Simulation summary

(100) Cs3BrI2 surface (space group Cmmm), d_slab = 6.3 Å
functional: DFT (PBEsol)
ionisation energy: 4.89 eV